Calculated properties

Task: estimate the DFT-r2SCAN result for AuBa₃Rh in P2₁/m.
Answer: 450 nm reflectance 42 %, 550 nm reflectance 45 %, 633 nm reflectance 43 % and 650 nm reflectance 43 %

Task: estimate the DFT-r2SCAN result for Ni₂SnTi₂ in P4/mbm.
Answer: 450 nm reflectance 56 %, 550 nm reflectance 56 %, 633 nm reflectance 59 % and 650 nm reflectance 59 %

Task: estimate the DFT-r2SCAN result for IrRu₅ in P6̄2m.
Answer: 450 nm reflectance 73 %, 550 nm reflectance 71 %, 633 nm reflectance 68 % and 650 nm reflectance 67 %

Task: estimate the DFT-r2SCAN result for Ta2Nb10InSn3 in Pmmm.
Answer: 450 nm reflectance 54 %, 550 nm reflectance 55 %, 633 nm reflectance 57 % and 650 nm reflectance 58 %

Task: estimate the DFT-r2SCAN result for AsNiP in Pmn2₁.
Answer: 450 nm reflectance 57 %, 550 nm reflectance 57 %, 633 nm reflectance 58 % and 650 nm reflectance 58 %

Task: estimate the DFT-r2SCAN result for CaVRh2 in P4/mmm.
Answer: 450 nm reflectance 55 %, 550 nm reflectance 59 %, 633 nm reflectance 58 % and 650 nm reflectance 57 %

Task: estimate the DFT-r2SCAN result for Sc4AgAl3 in Pmmm.
Answer: 450 nm reflectance 52 %, 550 nm reflectance 55 %, 633 nm reflectance 57 % and 650 nm reflectance 57 %

Q: What does DFT-r2SCAN give for Ca₆GaZn in I4/mmm?
A: The 450 nm reflectance is 47 %, the 550 nm reflectance is 68 %, the 633 nm reflectance is 76 % and the 650 nm reflectance is 76 %.